LDA gives La2MnSb4 (space group No. 115) (applied [100]–[001] shear of +1.8%) a net magnetic moment of 0.0 μB/atom.

LDA predicts that Fe5Co4Pt (space group No. 123) has a net magnetic moment of 2.0 μB/atom.